Calculated properties

Calculations on monoclinic Mg2V3S5 in C2/m, monoclinic with r2SCAN yield a maximum on-site magnetic moment of 2.32 μB, a net magnetization of 0.00 T and an energy of the lowest non-ferromagnetic order relative to the ferromagnetic state of -183 meV per magnetic atom.
With r2SCAN, we obtain for orthorhombic Ca3AlAs3 in Pnma, orthorhombic a mean atomic volume of 24.5 Å³ per atom.
With PET-OMat, harmonic, on a structure that the potential relaxed and DFT didn't, we obtain for orthorhombic BiIr2O7 in Imma, orthorhombic a lowest Γ-point optical phonon frequency from a machine-learned potential (negative if imaginary) of 51 cm⁻¹, a MLIP highest zone-center phonon frequency without the non-analytical correction of 779 cm⁻¹, a lowest phonon frequency at cell-doubling wavevectors from a machine-learning potential (negative if imaginary) of 41 cm⁻¹, a largest imaginary phonon frequency from a machine-learning potential (given as negative, 0 if none) of 0 cm⁻¹, an upper limit of the phonon spectrum predicted by an ML potential of 794 cm⁻¹ and an average phonon frequency from a machine-learning interatomic potential of 344 cm⁻¹.
With r2SCAN, we obtain for monoclinic Hf2GeO6 in C2/c, monoclinic a mean atomic volume of 10.6 Å³ per atom.
With r2SCAN, we obtain for CuGaSi2N4 in Pc a calculated smallest valence-to-conduction band separation at the same k-point of 2.04 eV.
Calculations on orthorhombic YNiHfN3 in Pnma, orthorhombic with r2SCAN yield a theoretical density of 8.95 g cm⁻³, an energy relative to competing phases of 17 meV atom⁻¹, a cohesive energy E_c of 6.29 eV per atom and a D(E_F) of 0.02 per eV per atom.
Calculations on orthorhombic NaSrVO4 in Cmcm, orthorhombic with HSE06 yield a calculated smallest valence-to-conduction band separation at the same k-point of 5.29 eV.
Calculations on tetragonal CaCu4Mn2O8 in I4/mmm, tetragonal with r2SCAN+U, by a search for non-collinear orders yield a total magnetic moment allowing for noncollinear order of 4.00 μB per formula unit.
Calculations on the (101) facet of orthorhombic Fr2Nd2MgCdPo6 in Amm2, orthorhombic with r2SCAN (remark: perhaps lowered by a distortion) yield a surface energy σ of 0.28 J m⁻².
Calculations on wurtzite MgTe in P63mc, hexagonal with r2SCAN+rVV10 yield a bulk modulus B_0 of 38 GPa.
With r2SCAN, we obtain for orthorhombic NdCo2In in Pmma, orthorhombic a mean atomic volume of 19.4 Å³ per atom.
With r2SCAN, we obtain for LaF3 in Pnma a bulk modulus B_0 of 99 GPa. As measured, LaF3 (phase not stated) has a bulk modulus of 160.5 GPa (high-pressure phase).
Calculations on the (001) facet of tetragonal TaFeC in P4/mmm, tetragonal with r2SCAN yield a surface energy σ of 2.28 J m⁻².
Calculations on monoclinic La6O8(O2) in C2/m, monoclinic with r2SCAN yield an energy relative to competing phases of 4 meV atom⁻¹.
Calculations on Ti5VN8 in F-43m with r2SCAN yield an E_form of -1.47 eV per atom.
With r2SCAN, we obtain for the (110) facet of LiMgPdSn-type MnFeCoSi a work function Φ of 4.86 eV.
With r2SCAN, we obtain for hexagonal V2NiSbPo in P-6m2, hexagonal a net spin moment of 0.00 μB per atom.
Calculations on SrAu4S3 in R-3c with r2SCAN+rVV10 yield a theoretical density of 9.11 g cm⁻³, an energy relative to competing phases of 39 meV atom⁻¹, a cohesive energy E_c of 3.93 eV per atom and a D(E_F) of 0.18 per eV per atom.
With r2SCAN+U, we obtain for monoclinic TiRu3O6 in P21/c, monoclinic a theoretical density of 6.86 g cm⁻³, an energy relative to competing phases of 84 meV atom⁻¹ and a D(E_F) of 0.33 per eV per atom.
Calculations on hexagonal BaSb2 in P6/mmm, hexagonal with r2SCAN+rVV10 yield a net spin moment of 0.00 μB per atom.
With r2SCAN, we obtain for monoclinic Hf7Si in P21/m, monoclinic a maximum on-site magnetic moment of 0.24 μB, a net magnetization of 0.00 T, an absolute value of the spin polarization at E_F of 0.00 % and an energy of the lowest non-ferromagnetic order relative to the ferromagnetic state of -18 meV per magnetic atom.
Calculations on tetragonal Ti2NbSb in P42/mmc, tetragonal with r2SCAN yield a bulk modulus B_0 of 138 GPa.
Calculations on the (010) facet of orthorhombic Li5PS4Cl2 in Amm2, orthorhombic with r2SCAN yield an ionisation energy of 6.52 eV.
Calculations on tetragonal FeCoAl2 in I4/mmm, tetragonal (double counting: fixed, bands: r2scan, kelvin: 600) with r2SCAN+DMFT at 600 K with a fixed double counting yield a magnetic-ion contribution to the states at the poorer edge of the DMFT gap (0 if there is no gap or a wide band sets it) of 0.00 %.